Computed values

Within r2SCAN molecular dynamics, the recoil ejection of Cu from the surface of pristine Cu(111) after an uptake of 1.5 F atoms nm⁻² (kick along the outward normal to the Cu atom, which has 9 Cu-Cu and 1 Cu-F bonds to the surface and lies 1.40 Å below the highest atom, 0.66 nm² cell at 0 K, one trajectory after a recoil of 5.706 eV) (remark: may be off, as the trajectory didn't conserve energy well) is found to have an upward displacement of the Cu atom at 13.99 fs of 0.57 Å, an upward displacement of the Cu atom at 25.69 fs of 1.02 Å, an upward displacement of the Cu atom at 40.74 fs of 1.54 Å, an upward displacement of the Cu atom at 57.29 fs of 2.06 Å, an upward displacement of the Cu atom at 76.2 fs of 2.58 Å and an upward displacement of the Cu atom at 95.81 fs of 3.03 Å.